[r2SCAN meta-GGA] Ag2ScInS4 (I-4), +2.4% shear, axes [001] and [100] (remark: without LO-TO splitting): ω_max(Γ) = 349 1/cm